{"formula": "orthorhombic ScRuP", "sg": "Pnma, No. 62", "xc": "r2SCAN", "⟨q_Bader⟩(Sc) [e]": 1.57, "⟨q_Bader⟩(Ru) [e]": -0.60, "⟨q_Bader⟩(P) [e]": -0.97}